Calculated properties

Task: estimate the r2SCAN result for TiY4Si2O9F6 in Cmcm.
Answer: highest phonon frequency 1005 cm-1, highest longitudinal phonon frequency at gamma 1001 cm-1, mean phonon frequency 380 cm-1, Debye temperature of the mean phonon frequency 730 K, widest phonon gap 79 cm-1 and zero point energy 70.7 meV/atom

Q: What does r2SCAN give for the Mg 2p core level of Y4Mg3Ni2 in P2/m (reference: magnesium, in space group 194)?
A: The binding energy from the Fermi level is 48.76 eV, the binding energy shift is -0.74 eV, the initial state part of the shift is -0.73 eV and the screening part of the shift is -0.01 eV.

Task: estimate the r²SCAN + spin-orbit coupling result for CoP2 in P21/c (remark: The undoped crystal's own electrons and holes change the coefficient by 10 μV/K or more up to 10¹⁹ per cm³ at 600 K and up to 10²⁰ at 900 K, and the second set's often at heavier doping and lower temperature too. Those values hang on the gap, and on giving electrons and holes the same relaxation time. r2SCAN usually makes a gap too narrow. HSE06 gives these bands a gap of 0.77 eV).
Answer: undoped conductivity over relaxation time (third, 300 K) 4.9e-05 ×10¹⁸ per Ω m s, undoped conductivity over relaxation time (third, 600 K) 0.038 ×10¹⁸ per Ω m s and undoped conductivity over relaxation time (third, 900 K) 0.47 ×10¹⁸ per Ω m s

Q: What does r2SCAN give for V3InO9 in C2/c?
A: The highest polar longitudinal frequency is 1044 cm-1.

Q: What does r2SCAN give for Ag2BaSiSeS3 in Cm?
A: The mean on site force constant (Ag) is 39 N/m, the mean on site force constant (Ba) is 57 N/m, the mean on site force constant (Si) is 284 N/m, the mean on site force constant (Se) is 125 N/m and the mean on site force constant (S) is 132 N/m.

Task: estimate the PBEsol result for Al8Fe4Ca in I4/mmm.
Answer: current weighted mean free path at 300 K 8.8 nm and currents spin polarisation towards the majority 53 %

Q: What does r²SCAN+U give for VInF3 in Pm-3m?
A: The rms displacement along one axis at 0 K (In) is 0.060 Å, the rms displacement along one axis at 0 K (V) is 0.041 Å and the rms displacement along one axis at 0 K (F) is 0.078 Å.

Q: What does r2SCAN give for CaBe2As2 in P-3m1 (at 600 K)?
A: The lattice thermal conductivity is 11 W/(m K), the isotopically pure lattice thermal conductivity is 11 W/(m K), the lattice thermal conductivity in 100 nm grains is 8.4 W/(m K), the lattice thermal diffusivity is 4.8 mm²/s, the isochoric heat capacity is 2.26 MJ/(m³ K) and the heat capacity weighted anharmonic linewidth percent of frequency is 1.7.

Q: What does r²SCAN+rVV10 give for K2VAs2 in Ibam (at 300 K)?
A: The frequency below which heat is carried (50%) is 44 cm-1 and the frequency below which heat is carried (90%) is 251 cm-1.

Q: What does HSE06 + spin-orbit coupling give for electrons in h-MgO in P63/mmc?
A: The Seebeck coefficient at 300 K (doping 1e+18 per cm³) is -368 μV/K, the Seebeck coefficient at 300 K (doping 1e+19 per cm³) is -181 μV/K and the Seebeck coefficient at 300 K (doping 1e+20 per cm³) is -53 μV/K.

Q: What does r2SCAN give for tetragonal spinel Zn2GeO4?
A: The largest shear thickness coupling k2 is 0.0 %, the largest clamped film e31f is 0.01 C/m² and the largest harvesting figure is 0 GPa.

Task: estimate the r2SCAN result for GaScS3 in Pnma (at a temperature of 600 K).
Answer: median free path (heat carriers) 43 nm, median speed (heat carriers) 2.5 km/s and median lifetime (heat carriers) 16 ps